DFT results

formula & space group & functional & remark & enthalpy of formation [eV atom⁻¹] \\
\hline
K$_2$Li$_8$NbVO$_{10}$ & P1, No. 1 & PBE & doubtful: it includes the strain energy of another functional's geometry & -2.16 \\
CdMg$_4$S$_3$Se$_2$ & R3m, No. 160 & r2SCAN+rVV10 & - & -1.43 \\
Ge2Ga2O5 & P-3m1 & rVV10 & - & -1.32 \\
TlPbI$_3$ & Cmcm, No. 63 & TPSS & doubtful: it includes the strain energy of another functional's geometry & -0.73 \\